First-principles data

NiPt2Cr [I-4m2] by PBEsol => lattice constant a 3.712 Å, lattice constant c 7.664 Å
In4ScN5 [Cm] by r2SCAN => lattice constant a 11.66 Å, lattice constant b 3.523 Å, lattice constant c 8.604 Å
cubic ZrBaO3 [Pm-3m], Gd incorporated on the Ba sublattice, 12.5% Gd doping by PBEsol => lattice constant a 4.165 Å, mean distance from the doped site to its 12 nearest neighbours 2.877 Å, change in volume per atom -1.126 %
ReLa2O5 [I4/m] by PBEsol => lattice constant a 8.883 Å, lattice constant c 5.983 Å, density 7.653 g/cm³, mean distance to the nearest neighbour 2.099 Å, shortest distance between two atoms 1.921 Å
Ir3Cr [Pm-3m], As incorporated on the Cr sublattice, substitution level 1/8 by PBEsol => lattice constant a 3.786 Å, mean distance from the doped site to its 12 nearest neighbours 2.729 Å, change in volume per atom 0.705 %
GaPdMg [P-62m] by r2SCAN => lattice constant a 7.382 Å, lattice constant c 3.081 Å, density 6.866 g/cm³, mean distance to the nearest neighbour 2.682 Å, mean distance from Pd to its 11 nearest neighbours 2.783 Å
WRu6Al5 [Cmmm] by r2SCAN => lattice constant a 4.256 Å, lattice constant b 12.71 Å, lattice constant c 6.004 Å
Zn2HfO4 [C2/m] by HSE06 => lattice constant a 11.18 Å, lattice constant b 3.258 Å, lattice constant c 5.186 Å
SnS2 [Fd-3m], Ge incorporated on the Sn sublattice, substitution level 1/16 by HSE06 => lattice constant a 10.39 Å, mean distance from the doped site to its 6 nearest neighbours 2.430 Å, change in volume per atom -1.091 %
SnPtY [P31m], Ta incorporated on the Y sublattice, substitution level 1/9 by r2SCAN => lattice constant a 7.460 Å, lattice constant c 3.994 Å, mean distance from the doped site to its 11 nearest neighbours 3.009 Å, change in volume per atom -1.439 %
TaCo2In [Fm-3m] by r2SCAN => lattice constant a 6.128 Å
HgZn2O3 [Fdd2] by r2SCAN => lattice constant a 6.767 Å, lattice constant b 20.44 Å, lattice constant c 9.325 Å, density 7.815 g/cm³, mean distance to the nearest neighbour 2.009 Å, shortest distance between two atoms 1.946 Å
NbTaC2 [R-3m], N incorporated on the C sublattice (next to 6 Ta), 6.25% N doping by r2SCAN => lattice constant a 3.162 Å, lattice constant c 30.98 Å, mean distance from the doped site to its 6 nearest neighbours 2.295 Å, change in volume per atom -0.162 %
VMoN2 [P-6m2] by r2SCAN => lattice constant a 2.808 Å, lattice constant c 5.452 Å, density 7.804 g/cm³, mean distance to the nearest neighbour 2.103 Å, shortest distance between two atoms 2.087 Å
AlZn3Ag4Ca2 [C222], Ga incorporated on the Zn sublattice (8-fold site), substitution level 1/9 by r2SCAN => lattice constant a 5.918 Å, lattice constant b 5.943 Å, lattice constant c 11.51 Å, mean distance from the doped site to its 8 nearest neighbours 2.811 Å, change in volume per atom 0.087 %
SnPb5S3Se3 [Pmm2], P incorporated on the S sublattice (site 1 of 3), substitution level 1/12 by r2SCAN => lattice constant a 4.254 Å, lattice constant b 6.061 Å, lattice constant c 12.84 Å, mean distance from the doped site to its 6 nearest neighbours 2.907 Å, change in volume per atom -1.093 %